Calculated properties

tailed-C7 adsorbed on Ir(111) (tailed-C7: a ring of six bare carbon atoms with a seventh on it) was studied in rev-vdW-DF2, where its shortest C–Ir bond length between adsorbate and surface equals 1.87 Å and its longest C–C bond in the adsorbed species equals 1.50 Å.
Within rev-vdW-DF2, COH* on Al/Ir-terminated IrAl(110) is found to have a shortest C–Ir bond length between adsorbate and surface of 1.97 Å, a C–O bond distance in the adsorbate of 1.32 Å and an O–H bond distance in the adsorbate of 0.98 Å.